{"formula": "α-cristobalite SiO2(101) surface with 4.9 single silanols/nm²", "case": "etch step (*CH2)SiF(CH3)2 + HF(g) → *CH3 + SiF2(CH3)2(g) (HF breaking the last Si-C back bond), 1.63 nm² slab model", "xc": "HSE06-D3(BJ)//r²SCAN+rVV10 with a CCSD(T) cluster correction", "remark": "not checked against measurements", "reactant adsorption energy (negative if bound) [eV]": -0.29, "reaction energy from separated reactants to separated products [eV]": -1.10, "ΔE_rxn from isolated reactants to adsorbed products (before desorption) [eV]": -1.51, "desorption energy of the gas-phase product [eV]": 0.41}